Computed values

DFT (r2SCAN) gives AuCl (space group I4₁/amd, #141) (+3% biaxial strain in the (001) plane) a calculated E_g^dir of 2.161 eV.
hybrid DFT (HSE06) predicts that baddeleyite-type TiO2 (space group P21/c) has a calculated E_g^dir of 4.045 eV. Experimentally, TiO2 (anatase, I41/amd) has a smallest direct gap of 3.5 eV.
hybrid DFT (HSE06) predicts that K₃InBr₄ (space group I4/mmm, #139) (+2.4% biaxial strain in the (001) plane) has a calculated E_g^dir of 3.276 eV.
r²SCAN+D4 gives RbNaMg₂As₂ (space group P4mm, #99) (on the lattice of KNaMg2As2) a calculated E_g^dir of 1.594 eV.
r²SCAN+D3(BJ)-ATM+SOC predicts that YBS₃ (space group C2/m, #12) has a calculated E_g^dir of 2.059 eV.
hybrid DFT (HSE06) gives BaCuBSe₃ (space group C2/m, #12) (at 4 GPa) a calculated E_g^dir of 1.501 eV.
DFT (PBEsol) predicts that ZnC₄H₄S₄ (space group C2, #5) has a calculated E_g^dir of 2.204 eV.
HISS+SOC gives InAl₄N₂P₃ (space group R3m, #160) a calculated E_g^dir of 1.118 eV and a harmonic average of the effective mass of holes over crystal directions of 0.386 m₀.
r²SCAN+D3(BJ) predicts that Hf₃PtSe₈ (space group P-3m1, #164) (-1.6% biaxial strain in the (0001) plane) has a calculated E_g^dir of 1.361 eV.
DFT (PBEsol) gives CsRbK₂Au₂Sb₂ (space group Pm, #6) (-1.5% biaxial strain in the (001) plane, other dimensions held) a calculated E_g^dir of 1.028 eV.
sX-LDA predicts that PbSe₂ (space group Pa-3, #205) has a calculated E_g^dir of 0.915 eV.
DFT (PBEsol) gives InAlSe₂ (space group Cc, #9) a calculated E_g^dir of 0.866 eV.
mBJ predicts that MgCdO₂ (space group Pmmn, #59) has a calculated E_g^dir of 3.329 eV.
r²SCAN+rVV10 gives Ta₃NbCo₄Ge₄ (space group P-43m, #215) (-0.5% uniaxial strain along [110]) a calculated E_g^dir of 1.727 eV.
hybrid DFT (HSE06) predicts that BaHfF₆ (space group R-3m, #166) has a calculated E_g^dir of 9.251 eV.
HSEsol gives half-Heusler ScAuSn (-3% uniaxial strain along [001], other dimensions held) a calculated E_g^dir of 1.699 eV.
hybrid DFT (HSE06) gives SrAg6F8 (space group R-3) a calculated E_g^dir of 2.465 eV.
GW (G0W0@r²SCAN) predicts that SnSi₃ (space group P-4m2, #115) has a calculated E_g^dir of 1.066 eV.
hybrid DFT (HSE06) gives AlSiP (space group P3m1, #156) a calculated E_g^dir of 2.703 eV.
hybrid DFT (HSE06) gives BaAgSi₂P₃ (space group P2₁/m, #11) (on the lattice of BaCuSi2P3) a calculated E_g^dir of 2.260 eV.
LC-ωPBE predicts that BaSrBiVO₆ (space group R3, #146) (on the lattice of BaSrBiSbO6) has a calculated E_g^dir of 8.239 eV.
HSE06+D3(BJ) gives In₂Sb₂S₃Se₃ (space group R3m, #160) (+2% biaxial strain in the (0001) plane, other dimensions held) a calculated E_g^dir of 1.420 eV, an E(ε) − E(0) of 8.327 meV per atom and an average in-plane stress (σ_xx + σ_yy)/2 (tensile > 0) of 2.708 GPa.
hybrid DFT (HSE06) gives Cu₂SnTe₃ (space group Imm2, #44) (remark: doubtful) a calculated E_g^dir of 0.294 eV.
HISS predicts that ZnGeO₃ (space group R-3, #148) (on the lattice of ZnSnO3) has a calculated E_g^dir of 3.901 eV.